Simulation summary

Q: What does PBEsol give for Pd4RhY5 (space group P4/mmm, tetragonal) (remark: without LO-TO splitting)?
A: The highest zone-center phonon is 195 cm-1.

Q: What does r2SCANh give for the neutral phosphorus self-interstitial (P_i) in VRbP2S7 (space group C2, monoclinic) (33-atom cell)?
A: The theoretical widest gap near the Fermi level is 1.657 eV, the theoretical gap between filled and empty levels is 1.657 eV, the net spin moment of the cell is 5 μB and the largest spin moment on one atom is 1.826 μB.

Q: What does optB86b-vdW give for Fe3Al (space group Fm-3m)?
A: The density of states within about 0.4 eV of the Fermi level is 1.048 states/eV per atom, the spin polarisation near the Fermi level is -33.34 % and the largest spin moment on one atom is 2.376 μB.
Measurements on Fe3Al (Fm-3m) find an ordered moment of 1.46 μB (D03, for Fe, Fe1 site).

Q: What does r2SCAN give for Pd8Zr (space group Immm, orthorhombic)?
A: The density is 11.28 g/cm³, the mean distance to the nearest neighbour is 2.787 Å and the mean distance from Zr to its 12 nearest neighbours is 2.791 Å.

Q: What does PET-OMat-S (machine-learned potential) give for bismuth incorporated on the palladium sublattice (Bi_Pd) in NiPdGe (space group P4/nmm, tetragonal) (1 in 8)?
A: The substitution energy is 3.10 eV.

Task: estimate the r2SCAN result for a (110) slab of CuRh8 (space group I4/mmm, tetragonal) (5.6 Å film).
Answer: density of states within about 0.2 eV of the Fermi level 1.270 states/eV per atom

Q: What does PBEsol give for a (11-20) slab of NiAs-type titanium monoselenide (10.1 Å film)?
A: The density of states within about 0.2 eV of the Fermi level is 0.803 states/eV per atom.

Task: estimate the optPBE-vdW result for indium incorporated on the silver sublattice (In_Ag) in Ag3Sr7 (space group P63mc, hexagonal) (1 in 12) (remark: doubtful: it includes the strain energy of another functional's geometry).
Answer: substitution energy -0.05 eV

Task: estimate the HSE06 result for a neutral N vacancy (site 2 of 2) in Sc4InN3 (space group P63/mmc) (48-atom cell, from the pure elements) (remark: doubtful: it includes the strain energy of another functional's geometry).
Answer: formation energy 4.68 eV

Q: What does LDA give for the (11-20) surface of Ba2ZnAl (space group R3m) (8.9 Å film)?
A: The density of states within about 0.2 eV of the Fermi level is 1.235 states/eV per atom.

Q: What does r2SCAN give for Y substituting for W in delta-WN (space group P-6m2) (1 in 18) (remark: doubtful: the cells may differ in a second way, such as a distortion that only some of them made, so their differences needn't come from the stated change)?
A: The density of states within about 0.4 eV of the Fermi level is 0.397 states/eV per atom.

Q: What does PBEsol+D3 give for Sn (tin) (space group P63/mmc, hexagonal)?
A: The theoretical band gap is 0.00 eV.
Experiment gives Sn (α) a band gap of 0.0 eV (300 K, direct).

Task: estimate the HSEsol result for Li2TeF6 (space group P-31m) (remark: doubtful).
Answer: electron effective mass 1.30 m_e

Task: estimate the HISS result for ZrNbMn4 (space group P-3m1) (remark: doubtful: the cells may be in different spin or electronic states, so their differences needn't come from the stated change).
Answer: density of states within about 0.4 eV of the Fermi level 0.512 states/eV per atom

Task: estimate the MACE-MPA-0 (machine-learned potential) result for a neutral Cs interstitial in CsGaH4 (space group Pnma) (48-atom cell, from the pure elements).
Answer: formation energy 0.72 eV

Q: What does PBEsol give for the (11-20) surface of Nb3VN4 (space group P3m1) (4.7 Å film)?
A: The surface energy is 1.54 J/m2.

Q: What does PBEsol give for a (100) slab of CuHfGe2 (space group P4/nmm, tetragonal) (9.4 Å film)?
A: The surface energy is 1.91 J/m2.

Task: estimate the r2SCAN result for Mo substituting for W in WCo2Al (space group P4/mmm) (1 in 8).
Answer: density of states within about 0.4 eV of the Fermi level 0.482 states/eV per atom

Q: What does PBEsol give for a neutral vacancy on the oxygen sublattice (V_O) (next to 1 Cr, 1 Mn and 1 Te) in Cr2MnTeO8 (space group Cmmm, orthorhombic) (24-atom cell) (remark: not the ground state)?
A: The density of states within about 0.4 eV of the Fermi level is 0.343 states/eV per atom, the spin polarisation near the Fermi level is 71.64 %, the net spin moment of the cell is 16.02 μB and the largest spin moment on one atom is 3.038 μB.

Q: What does HSE06 give for phosphorus incorporated on the antimony sublattice (P_Sb) in Ag3SbSe3 (space group R-3, rhombohedral) (1 in 4)?
A: The theoretical widest gap near the Fermi level is 1.072 eV and the theoretical gap between filled and empty levels is 1.072 eV.

Task: estimate the LDA result for a sheet of CrClBr2 (space group C2/m) (2 layers).
Answer: largest spin moment on one atom 3.017 μB

Q: What does r2SCAN+SOC give for a neutral Au interstitial in NbAu2Ag (space group Cm) (36-atom cell)?
A: The density of states within about 0.4 eV of the Fermi level is 0.475 states/eV per atom.

Task: estimate the r2SCAN result for a (110) slab of Al5Ir4Ti (space group P4/mmm, tetragonal) (8.3 Å film).
Answer: work function 4.88 eV

Q: What does r2SCAN give for LaAc (space group P4/mmm)?
A: The theoretical band gap is 0.00 eV.

Q: What does HSE06 give for a neutral vacancy on the nitrogen sublattice (V_N) (next to 1 Si) in SnMg2SiN4 (space group P2221, orthorhombic) (32-atom cell, from the pure elements)?
A: The formation energy is 3.30 eV.

Q: What does TPSS give for CoHfSi (space group Pnma, orthorhombic)?
A: The density of states within about 0.4 eV of the Fermi level is 0.674 states/eV per atom.

Task: estimate the PBEsol result for a (110) slab of ordered CdS0.5Se0.5 (space group I41/amd, tetragonal) (7.8 Å film) (remark: doubtful: the gap is so narrow that the bands may be crossed or inverted).
Answer: theoretical band gap 0.12 eV

Task: estimate the PBEsol result for a (110) slab of ordered Sn0.8Ge0.2Te (space group I4, tetragonal) (13.9 Å film).
Answer: ionization potential 4.35 eV

Task: estimate the r2SCAN+D4 result for GaInZn2Sr (space group Imm2, orthorhombic).
Answer: volume 21.6 Å³/atom

Q: What does r2SCAN+D3(BJ) give for a neutral sulfur-on-selenium antisite defect (S_Se) (site 3 of 3) in Zr2Hf2S5Se3 (space group Pm, monoclinic) (24-atom cell)?
A: The mean outward shift of the defect site's first shell of neighbours is -0.022 Å and the largest shift of a host atom is 0.023 Å.

Q: What does r2SCAN give for a slab model of the (100) surface of CdK2SiTe4 (about 13 Å thick (on the ordered crystal's own axes), with S for the outermost Te)?
A: The theoretical smallest direct gap is 2.000 eV.

Task: estimate the SG4 result for a neutral niobium-on-rhodium antisite defect (Nb_Rh) in Cu4RhNb (space group F-43m, cubic) (24-atom cell).
Answer: density of states within about 0.4 eV of the Fermi level 0.678 states/eV per atom